Calculated properties

Task: estimate the r²SCAN result for UPt3 (space group P63/mmc) (no spin).
Answer: mass per unit volume 19.44 g/cm³, cohesive energy of the solid 6.38 eV per atom and DOS at the Fermi level 1.701 per eV per atom
When UPt3 (DO19 type, P63/mmc) is measured, the density is 19.43 g/cm³ (X-ray density, X-ray diffraction).

Task: estimate the r²SCAN result for CdAl4As4S (space group R3m).
Answer: mass per unit volume 3.94 g/cm³, signed distance to the hull of all other phases (positive above) -11 meV/atom and cohesive energy of the solid 3.66 eV per atom

Q: What does r²SCAN give for the yttrium cadmium nitride Y3CdN (space group Imma)?
A: The mass per unit volume is 5.85 g/cm³, the signed distance to the hull of all other phases (positive above) is -57 meV/atom, the cohesive energy of the solid is 4.65 eV per atom and the DOS at the Fermi level is 0.13 per eV per atom.

Q: What does r²SCAN give for the aluminum chromium oxide Al3CrO6 (space group R3)?
A: The volume per atom is 8.8 Å3/atom.

Task: estimate the GW (G0W0@HSE06) result for the rubidium lithium niobium sulfide Rb2LiNbS4 (space group Fddd).
Answer: computed energy band gap 4.41 eV

Task: estimate the r²SCAN result for CdAg2SiO4(100) (space group I-4).
Answer: surface energy γ 0.62 J m-2

Task: estimate the HSE result for Ca2MnWO6 (space group R3).
Answer: computed energy band gap 3.43 eV

Q: What does r²SCAN give for the (331) surface of AcPt4Hg (space group F-43m)?
A: The surface energy γ is 1.38 J m-2.

Q: What does r2SCAN+DMFT at 600 K with a fixed double counting, paramagnetic give for Sr2CuO4 (space group I4/mmm) (double counting: fixed, bands: r2scan, kelvin: 600)?
A: The energy gap from paramagnetic DMFT is 0.0 eV, the DMFT mass enhancement is 1.09, the largest screened local moment along one axis from paramagnetic DMFT is 0.04 μB and the maximum instantaneous local moment along a single axis (DMFT) is 0.958 μB.

Task: estimate the HSE result for the strontium iron palladium oxide Sr2FePdO6 (space group R-3).
Answer: computed energy band gap 0.00 eV

Task: estimate the r2SCAN+rVV10 result for intermetallic AgBi (space group P63/mmc).
Answer: volume per atom 25.1 Å3/atom

Task: estimate the r²SCAN result for the potassium vanadium selenide KV3Se3 (space group P21/m).
Answer: formation energy -1.01 eV per atom

Task: estimate the r²SCAN result for the (10-10) facet of hafnium gallium nitride Hf2GaN (space group P63/mmc).
Answer: work function φ 3.69 eV

Q: What does r²SCAN give for intermetallic Li2Ni3Zn4 (space group P-3m1)?
A: The volume per atom is 11.8 Å3/atom.

Task: estimate the r²SCAN result for BaSrEuBiO6 (space group P-1).
Answer: volume per atom 15.8 Å3/atom

Q: What does r²SCAN give for intermetallic MnFeAl2 (space group P4/mmm)?
A: The mass per unit volume is 5.12 g/cm³, the signed distance to the hull of all other phases (positive above) is -19 meV/atom, the cohesive energy of the solid is 4.07 eV per atom and the DOS at the Fermi level is 0.46 per eV per atom.

Q: What does r²SCAN give for Au2ZrAl (space group Fm-3m)?
A: The mass per unit volume is 11.78 g/cm³, the signed distance to the hull of all other phases (positive above) is 39 meV/atom, the cohesive energy of the solid is 4.61 eV per atom and the DOS at the Fermi level is 0.30 per eV per atom.

Q: What does r2SCAN+rVV10 give for NbAsTe (space group Immm)?
A: The magnetization M is 0.00 Bohr magnetons per atom.

Q: What does r2SCAN linear response give for intermetallic ScMnPt2 (space group P4/mmm) (transition: Néel)?
A: The molecular-field Néel point from a linear-response calculation is 893 K, the θ_CW (linear response) is 21 K, the width of the magnon spectrum calculated by linear response is 169 meV and the spin-wave velocity (linear response) is 47.6 km/s.

Task: estimate the r²SCAN result for the (11-23) surface of Nb3O (space group R-3c).
Answer: surface energy γ 1.79 J m-2

Task: estimate the r²SCAN result for the iron aluminum silicide Fe3Al3Si2 (space group P-1).
Answer: elastic shear modulus 94 GPa and Young's modulus E 233 GPa

Task: estimate the r²SCAN result for the (10-10) surface of Mn3Sb (space group P63/mmc).
Answer: surface energy γ 0.73 J m-2

Task: estimate the harmonic phonons (r2SCAN+U+rVV10, with PBEsol+U's Born charges) result for Mo3CuY4Ba8O24 (space group I4/mmm).
Answer: lowest optical phonon frequency at Γ from r2SCAN+U (negative if imaginary) -64 cm-1, r2SCAN+U maximum zone-center phonon frequency without the nonanalytic correction 847 cm-1, lowest phonon frequency at cell-doubling wave vectors (r2SCAN+U, negative if imaginary) -60 cm-1, largest imaginary phonon frequency (r2SCAN+U, reported as negative, 0 if none) -64 cm-1 and maximum phonon frequency (r2SCAN+U) 847 cm-1

Task: estimate the r2SCAN+rVV10 result for ScRhTe (space group F-43m).
Answer: mass per unit volume 7.48 g/cm³, signed distance to the hull of all other phases (positive above) -80 meV/atom and cohesive energy of the solid 5.38 eV per atom